| Formula | Space group | Method | Result |
|---|---|---|---|
| AuGe$_{2}$ | Pnnm, orthorhombic | r²SCAN | Au 5d partial density of states at the Fermi level per eV per Au atom 0.048; Ge 4s partial density of states at the Fermi level per eV per Ge atom 0.032; Ge 4p partial density of states at the Fermi level per eV per Ge atom 0.31 |
| Mg2NF | R-3m | r²SCAN shifted to the HSE06 gap | index of refraction at 589 nm for light polarized perpendicular to the c-axis 1.95; n$_{c}$(589 nm) 1.94 |
| D019 Ti3In | P63/mmc | r²SCAN | mean Bader atomic volume of titanium 15.2 Å^3; mean Bader atomic volume of indium 26.5 Å^3 |
| V2MnGe | Ama2 | r²SCAN | C44 129 GPa; C55 94.1 GPa; C66 79.5 GPa |
| Cu2CoGaO4 | P-3m1 | r²SCAN+U | energy separation ΔE to the next valence band 0.00 eV |
| C$_{12}$H$_{12}$N$_{2}$O$_{2}$ | C2/c, monoclinic | r²SCAN+rVV10 | effective electron mass along c* 5.9 mₑ; m$_{e}$* along a 20 mₑ; electron effective mass along [010] 31 mₑ |
| Zr4V3WFe4 | Amm2 | r²SCAN | Zr 4d partial density of states at the Fermi level per eV per Zr atom 0.64; V 3d partial density of states at the Fermi level per eV per V atom 0.85; W 5d partial density of states at the Fermi level per eV per W atom 0.41; Fe 3d partial density of states at the Fermi level per eV per Fe atom 0.46 |
| Y$_{4}$Rh | Pm, monoclinic | r²SCAN | N(E$_{F}$) 0.95 per eV per atom |
| Y3NbRu4 | P4/mmm | r²SCAN | theoretical band gap 0.00 eV |
| K$_{3}$Bi$_{3}$SnTe$_{8}$ | R$\bar{3}$m, rhombohedral | r²SCAN+rVV10 | formation energy -0.59 eV atom⁻¹ |
| Co(H3PO4)2(H2PO4)2 | P-1 | r²SCAN+U+rVV10 | bandgap pressure coefficient α$_{P}$ -19.9 meV/GPa; theoretical volume deformation potential of the band gap a$_{V}$ 0.66 eV; theoretical change in the smallest direct energy gap per unit volumetric strain 0.70 eV; logarithmic volume derivative of the magnetic moment -0.01; hydrostatic bulk modulus 33.4 GPa |
| MgZrPt$_{4}$Zn$_{2}$ | P4/mmm, tetragonal | r²SCAN | hyperbolic spectral bandwidth Δ(ħω) 0.00 eV; average interband dielectric loss factor ε″ over the 800–2500 nm band 29 |